| Formula | Symmetry | Case | Theory | Density of states within about 0.4 eV of the Fermi level [states/eV per atom] |
|---|---|---|---|---|
| Zr5NiSb3 | P63/mcm | Co substituting for Ni, 25% Co | DFT (PBEsol) | 0.681 |